crystal, symmetry, case, theory, remark, result
NiAuAgIn, "I4̄m2, no. 119", -, GGA-PBEsol, -, "near-Fermi-level density of states (DOS, window half-width ≈ 0.2 eV) 0.478 states/eV per atom; average Fermi velocity 6.853 10⁵ m/s; Voigt–Reuss–Hill shear modulus 31.03 GPa; VRH Young's modulus 86.76 GPa; elastic constant C11 158.7 GPa; elastic constant C12 128.7 GPa"
GaAl₂P₃, "Imm2, no. 44", -, r²SCAN, -, largest P–ligand distance in the first coordination shell 2.368 Å
V₂W, "I4/mmm, no. 139", -, HISS, -, lowest ω_opt(Γ) (< 0 if imaginary) 192.3 cm⁻¹
InGa₂Te₂Se, "Cm, no. 8", (001)-plane biaxial strain: +1.5%, rVV10, without LO-TO splitting, top zone-centre optical mode 253 cm⁻¹
Hf₂N₂S, "Immm, no. 71", -, GGA-PBEsol, -, formation energy from the elements -1.8 eV/atom
SnPb₃SSe₃, "R3m, no. 160", -, PET-OMat-S (machine-learned potential), without LO-TO splitting, top zone-centre optical mode 194 cm⁻¹
Co₃Pt₃Ni₂, "Fmmm, no. 69", -, PET-OMat-S (machine-learned potential), -, volume 13 Å³ per atom
AgTaO3, C2/m, "+1.6% biaxial strain in the (010) plane, other dimensions held", r²SCAN, -, nearest-neighbor distance averaged over all atoms 1.972 Å; shortest O–X distance (X in the first shell) 1.812 Å; largest O–ligand distance in the first coordination shell 2.256 Å
Ta₂NbGeSi₅, "C2, no. 5", -, LAK, doubtful: it includes the strain energy of another functional's geometry, formation energy from the elements -0.3 eV/atom
Sn₂S₃, "C2/m, no. 12", -, r²SCAN+rVV10, -, "near-Fermi-level density of states (DOS, window half-width ≈ 0.2 eV) 0.239 states/eV per atom"
CdSc₂Ag, "P4/mmm, no. 123", in the unit cell of CdY₂Ag, SG4, -, lowest ω_opt(Γ) (< 0 if imaginary) 58.47 cm⁻¹
InAlS₂, "C2/c, no. 15", -, GGA-PBEsol, -, compression modulus 24 GPa
MgAgCl₃, "P3̄1m, no. 162", -, TASK, doubtful, hole eff. mass (directional harmonic avg.) 2.079 m₀
YWO₄, "Cmmm, no. 65", -, GGA-PBEsol, -, compression modulus 193 GPa
Zr2RuAl3, R-3m, -, N12, -, "near-Fermi-level density of states (DOS, window half-width ≈ 0.2 eV) 0.883 states/eV per atom"
CaCuPN, "P4/nmm, no. 129", -, OFR2, -, formation energy from the elements -0.8 eV/atom